Computed values

polar o-phase (Pca21) ZrO2 (001) film with 6 layers of metal ions and vacuum on both sides, polar axis c, with 2 × (O added as a peroxide) on each face per 27 Å² cell, faces named by its polarization as cut / one-shot HSE06 on r2SCAN+rVV10 orbitals and geometries (remark: not checked against measurements; the film left that phase as it relaxed, and what it became depends on the search; the k-mesh can miss a band edge) / ionisation energy (polarization's positive face): 8.52 eV / ionisation energy (polarization's negative face): 8.53 eV / electron affinity (polarization's positive face): 3.91 eV / electron affinity (polarization's negative face): 3.91 eV / theoretical band gap (counting any surface states): 4.61 eV
a free-standing (100) film of 3 cation layers cut from antipolar orthorhombic (Pbca) HfO2, indexed on a 10.0 × 5.2 × 5.0 Å cell, bare / r2SCAN+rVV10 (remark: not checked against measurements; it may have no barrier to the lower form; only metastable; the k-mesh can miss a band edge) / ionisation energy (face with the higher vacuum level): 7.29 eV / ionisation energy (face with the lower vacuum level): 7.04 eV / electron affinity (face with the higher vacuum level): 3.46 eV / electron affinity (face with the lower vacuum level): 3.22 eV / theoretical band gap (counting any surface states): 3.83 eV
polar o-phase (Pca21) Hf0.5Zr0.5O2 (111) film with 5 layers of metal ions and vacuum on both sides, polar axis c, Hf and Zr in alternate planes, at -1.5% biaxial strain, bare / one-shot HSE06 on r2SCAN+rVV10 orbitals and geometries (remark: this method missed its lab check; the k-mesh can miss a band edge) / ionisation energy (from the bulk band edge, polarization's positive face): 7.06 eV / ionisation energy (from the bulk band edge, polarization's negative face): 9.22 eV